Simulation summary

Ba3IrMn2O9 (space group R3m), -1.5% biaxial strain in the (0001) plane by MACE-MPA-0 (machine-learned potential) => volume 14.0 Å³ per atom
MnFeCo$_{4}$Ni$_{2}$ (space group P3m1), +2% biaxial strain in the (0001) plane by MEAM (force field) => volume 11.5 Å³ per atom
AsPO5 (space group Cc) by HSE06@PBE => computed smallest direct gap 4.768 eV
GaBSb$_{2}$ (space group Cm) by DFT-PBE => mean distance from the B site to its 6 nearest neighbours 2.591 Å